formula  symmetry  system  theory  remark  formation energy [eV]
AlB2-type UB2  -  neutral vacant B site (VB), 36-atom cell, U-rich  MACE-MPA-0 (machine-learned potential)  -  1.47
ScPd2Ni  P4/mmm, tetragonal  neutral Pd-on-Sc antisite defect (PdSc), 32-atom cell, from the pure elements  LDA  doubtful: it includes the strain energy of another functional's geometry  3.49